DFT-r2SCAN run on AlAu2Sc2 in P4/mbm, no. 127 finished: CIELAB lightness L* = 79, a* = 2, b* value = 0.00, colour coordinate C* (CIELAB) = 2
DFT-r2SCAN run on VNiIrGa in I-4m2 finished: Ni quadrupolar coupling constant C_Q (absolute value) = 7.23 MHz, highest NQR transition frequency for Ni = 3.61 MHz, gallium electric field gradient (V_zz) = 2.78 ×10²¹ V/m², asymmetry parameter of the electric field gradient at Ga = 0.00, Ga quadrupolar coupling constant C_Q (absolute value) = 11.5 MHz, highest NQR transition frequency for Ga = 5.74 MHz
r²SCAN+rVV10 run on FeMnS2 in P-4m2, no. 115 finished: Pugh's ductility index (B/G) = 1.47, longitudinal sound velocity v_L = 3.79 km s⁻¹, sound velocity v_T (shear mode) = 2.27 km s⁻¹, average sound speed v_avg = 2.51 km s⁻¹, Debye temperature θ_D = 280 K, κ_L,min = 0.65 W/m-K
r²SCAN+rVV10 run on C14H10FNOS in P-1, no. 2 finished: per-atom electron population of the occupied N(2p) states = 3.6, band center ε_2p − E_VBM of occupied N states = -3.94 eV, per-atom electron population of the occupied S(3p) states = 3.9, band center ε_3p − E_VBM of occupied S states = -3.74 eV, per-atom electron population of the occupied F(2p) states = 5.3, band center ε_2p − E_VBM of occupied F states = -6.44 eV
DFT-r2SCAN run on InAu4Mg2Ca in R-3m, no. 166 finished: ρ × λ (worst axis) = 13.6 ×10⁻¹⁶ Ω m²
DFT-r2SCAN run on ZnPu2Si3 in Fmmm, no. 69 finished: per-atom electron population of the occupied Pu(6d) states = 2.7, band center ε_6d − E_F of occupied Pu states = -3.02 eV, per-atom electron population of the occupied Pu(5f) states = 5.4, band center ε_5f − E_F of occupied Pu states = -1.05 eV, per-atom electron population of the occupied Zn(3d) states = 9.9, band center ε_3d − E_F of occupied Zn states = -7.96 eV
DFT-r2SCAN run on TiTa in P21/m finished: per-atom electron population of the occupied Ti(3d) states = 2.9, band center ε_3d − E_F of occupied Ti states = -1.28 eV, per-atom electron population of the occupied Ta(5d) states = 4.1, band center ε_5d − E_F of occupied Ta states = -1.70 eV
DFT-r2SCAN run on GaBaNaSe3 in Pnma, no. 62 finished: band gap E_g neglecting spin-orbit coupling (r2SCAN) = 2.31 eV